DFT results

Q: What does r2SCAN give for a Zn atom (neighbours O at 1.94, 2.01 and 2.03 Å; H at 1.77 Å; nearest metal Zn at 3.10 Å; 1.77 Å from the defect) at an O vacancy holding one H (charge 0; as H on metal; the missing O was bonded to 1 Ga and 3 Zn; nearest metals Zn at 1.7 Å, Zn at 1.9 Å, Ga at 2.1 Å, Zn at 2.2 Å and In at 3.4 Å) in am-InGaZnO4 (remark: not checked against measurements; a learned potential made the glass; it may ionize in a larger cell; the isotropic part lacks core polarization; this form is never the stable one in HSE06)?
A: The isotropic ⁶⁷Zn hyperfine coupling constant is 24.6 MHz, the smallest-magnitude principal value of the ⁶⁷Zn hyperfine tensor is 21.2 MHz, the ⁶⁷Zn HFC tensor principal value of intermediate magnitude is 22.2 MHz and the ⁶⁷Zn hyperfine principal value (largest in magnitude) is 30.3 MHz.

Task: estimate the LAK on r²SCAN geometries result for a Zn atom (neighbours O at 1.91, 1.92 and 1.98 Å; nearest metal Zn at 2.60 Å; 1.93 Å from the defect) at an O vacancy holding one H (charge 0; as H on metal; the missing O was bonded to 4 Zn; nearest metals Zn at 1.9 Å, Zn at 1.9 Å, Zn at 2.2 Å, Zn at 2.7 Å and Zn at 2.9 Å) in amorphous oxide of Ga and Zn in the atomic ratio 1:5 (remark: not checked against measurements; a learned potential made the glass; it may ionize in a larger cell; the isotropic part lacks core polarization; this form is never the stable one in HSE06).
Answer: isotropic ⁶⁷Zn hyperfine coupling constant 220 MHz, smallest-magnitude principal value of the ⁶⁷Zn hyperfine tensor 207 MHz, ⁶⁷Zn HFC tensor principal value of intermediate magnitude 211 MHz and ⁶⁷Zn hyperfine principal value (largest in magnitude) 241 MHz